Simulation summary

At the ωB97X-D3(BJ) level, the gas-phase oxidative addition Ru(dmbd)(CO)2 + CH3OH → RuH(CH3O)(dmbd)(CO)2 (dmbd: 2,3-dimethylbutadiene) (remark: a species has a lower, rearranged form) shows a ZPE correction to ΔH_rxn of -0.2 kJ mol⁻¹.